Crystal  Symmetry  Case  Method  H$_2$ dissociation barrier starting from the gas-phase molecule (PBE) [eV]  Transition-state energy for H$_2$ dissociation (PBE) [eV]  PBE energy of H$_2$ fragments co-adsorbed on neighbouring sites [eV]
rock-salt TiN  Fm-3m  (100) surface  DFT (PBE)  0.83  0.83  0.79